Formula & System & Functional & Remark & Binding energy E$_b$ of the carbon 1s level with respect to the vacuum level of the surface without adsorbates (calibrated to one measured line) [eV] \\
\hline
amorphous SiO2 with 4.1 OH per nm² & C atom (in CF2; bonded to 2 F, and to O and Si of the surface) of reacted CF2 (inserted into a surface Si-O bond), coverage 0.69 per nm² & r²SCAN ΔSCF on r²SCAN+rVV10 geometries & its lab check passed, but had no case like this; one small patch, and a learned potential made the glass; the surface is metastable, as it has a lower form; other products may be lower & 296.12 \\